Crystal	Symmetry	Case	Method	Remark	Result
trigonal ordered HfS₀.₅Se₁.₅	P3̄m1, No. 164	Bi_S defect, 1/6 substitution	r2SCAN+D3(BJ)	-	lattice constant a 7.418 Å; lattice constant c 6.253 Å; mean distance from the doped site to its 3 nearest neighbours 3.007 Å; change in volume per atom 1.672 %
tetragonal TcReAg₂O₈	I4̄, No. 82	-	DFT-PBEsol	doubtful: it includes the strain energy of another functional's geometry	energy of mixing from AgTcO4 and AgReO4 in the I41/a structure 0.067 meV/atom
orthorhombic TaTiSi₄(110)	F222, No. 22	4.1 Å slab	DFT-PBEsol	-	mean distance to the nearest neighbour 2.504 Å; distance between the film's outermost nuclei 2.322 Å; shortest distance between two atoms 2.463 Å
Ba2OS	R-3m	neutral O interstitial, 28-atom cell, from the pure elements	SevenNet-0 (machine-learned potential)	-	formation energy -0.84 eV
GaAlSb2	Cm	under -1.5% of biaxial strain in the (11-20) plane	DFT-PBE	-	lattice constant a 7.487 Å; lattice constant b 4.431 Å; lattice constant c 7.114 Å
ScGa3N4	Pm-3m	-	DFT (LDA)	doubtful: it includes the strain energy of another functional's geometry	energy of mixing from ScN and GaN in the Fm-3m structure 81.63 meV/atom
orthorhombic NiCoAs₂(001)	Pnnm, No. 58	3.6 Å slab	DFT-PBE	-	surface energy 0.57 J/m²
LaNi2Ge2	I4/mmm	(100) surface, 4.2 Å film	DFT-PBEsol	doubtful	density of states within about 0.2 eV of the Fermi level 0.870 states/eV per atom
triclinic Re₂MoSe₄	P1, No. 1	W_Re defect (site 2 of 4), 1/8 substitution	PET-OMat-S (machine-learned potential)	-	substitution energy -0.22 eV
monoclinic TaHfSi₄	C2/m, No. 12	-	LAK	-	density of states within about 0.4 eV of the Fermi level 0.353 states/eV per atom
molybdenum(IV) telluride	-	As_Te defect in a sheet, 12.5% As doping	WC	doubtful: the moment doesn't fit the electron count, so bands are partly filled on this k-mesh	calculated widest gap near the Fermi level 0.691 eV; calculated gap between filled and empty levels 0.000 eV
zinc blende Si₀.₅Ge₀.₅(110)	F4̄3m, No. 216	21.8 Å layer with hydrogen surface passivation	DFT-PBE	-	distance between the film's outermost nuclei other than H 19.77 Å; shortest distance between two atoms other than H 2.410 Å